Calculated properties

r²SCAN run on CuY₂Mg (P4mm), keeping the MgY₂Ag lattice (remark: doubtful: two programs disagree under PBEsol) finished: ρλ along the c-axis = 46.08 10⁻¹⁶ Ω m²
PBEsol run on ZnAu₂AlBa (I-4m2), keeping the BaMgAu₂Zn lattice finished: ρλ along the c-axis = 23.37 10⁻¹⁶ Ω m²